When C12H14N4O2 (P21/c) (at 6 GPa) is calculated with HSE06+D3, the theoretical E$_{g}$ is 4.0 eV.
When GeSeTe (Immm) is calculated with HSE06+D3(BJ), the theoretical E$_{g}$ is 0.0 eV.
When C14 TiCr2 (P63/mmc) (-3% biaxial strain in the (0001) plane) is calculated with GGA-PBEsol, the theoretical E$_{g}$ is 0.0 eV.
When La$_{3}$RhTe$_{2}$ (I4/mmm) (constrained to the La$_{3}$RhSe$_{2}$ lattice) is calculated with HSEsol+SOC, the theoretical E$_{g}$ is 0.0 eV.